Computed values

[r2SCAN meta-GGA] Cl/Si(100) at a coverage of 1.7 nm⁻² (substrate initially bare with p(2×2) buckled dimers), recoil ejection of SiCl from the surface, SiCl recoiling as a unit along the outward normal, bound to the surface by 3 Si–Si bonds, its Si initially 1.93 Å below the uppermost atom, 1.18 nm² supercell at 0 K: mean length of its Si-Si bonds to the surface (before the kick) = 2.38 Å, Si-Cl bond length within the group (before the kick) = 2.07 Å, total QTAIM charge of the group prior to recoil = 0.00 e